DFT results

Q: What does transition-state theory on r2SCAN+rVV10 give for tricarbonyl(trimethylenemethane)ruthenium adsorbed on a full inhibitor layer of aniline (bound by aniline → aniline*; 3.3 per nm²), less one molecule per cell, on a-HfO2 surface covered with fluorine at 6.7 atoms/nm² (A = 1.19 nm², P = 10 Pa) (remark: not checked against measurements; one patch of a glass that a learned potential made; the slab has a lower form; with estimated vibrations)?
A: The log10(θ) at adsorption-desorption equilibrium for the intact molecule, 250 °C, reactions ignored is -7.3.

Q: What does rev-vdW-DF2//r2SCAN+rVV10 give for the reaction [C4H6O2]H* + RuO4 → [C4H6O2]ORuO2(OH)* at a full inhibitor layer of butanoic acid (bound by nPrCOOH → C4H7O2* + ½ H2; 5.6 per nm²) on bare TiN(100) (1.78 nm² cell) (remark: not checked against measurements)?
A: The energy of the adsorbed products relative to the separated reactants is -0.74 eV.

Q: What does r2SCAN+rVV10 give for the reaction HfCl4 → HfCl3* + Cl* at a full inhibitor layer of aniline (bound by aniline → C6H6N* + ½ H2; 3.5 per nm²), less one molecule per cell, on W(110), with half a layer of O in threefold hollows (2×1) (1.70 nm² cell) (remark: not checked against measurements)?
A: The energy of the adsorbed products relative to the separated reactants is -1.44 eV.

Q: What does r2SCAN+rVV10 give for the reaction [C8H17O3P]H* + RuO4 → [C8H17O3P]ORuO2(OH)* at a full inhibitor layer of octylphosphonic acid (bound by OctPO3H2 → PC8H18O3* + ½ H2; 5.4 per nm²) on bare (111) face of copper (slab cell with a surface area of 1.48 nm²) (remark: not checked against measurements)?
A: The apparent activation energy relative to the separated reactants is 0.63 eV, the activation energy from the adsorbed state is 1.13 eV and the energy of the adsorbed products relative to the separated reactants is -1.24 eV.

Task: estimate the HSE06-D3(BJ)//r2SCAN+rVV10 result for (1,3-cyclohexadiene)(methylcyclopentadienyl)iridium adsorbed on a full inhibitor layer of (dimethylamino)trimethylsilane (bound by SiMe3(NMe2) + H* → SiC3H9* + C2H7N; 2.8 per nm²) on amorphous SiO2 with 4.1 OH per nm² (1.45 nm² cell) (remark: not checked against measurements; one patch of a glass that a learned potential made; the slab has a lower form).
Answer: molecular ΔE_ads (negative for binding) -0.68 eV

Task: estimate the transition-state theory on r2SCAN+rVV10 result for the reaction C6H9* + H2O → BuCCH + OH* at a full inhibitor layer of 1-hexyne (bound by BuCCH → C6H9* + ½ H2; 6.3 per nm²) on bare (0001) face of ruthenium (A = 1.57 nm², P = 10 Pa) (remark: this method missed its lab check on layers' densities and losses; other bonds change too).
Answer: E_a for desorption of the gaseous product (Arrhenius, 250 °C) 1.85 eV, log10 A (s⁻¹) for desorption of the gaseous product at 250 °C 20.1 and base-10 logarithm of the product desorption rate constant in s⁻¹ at 250 °C 2.3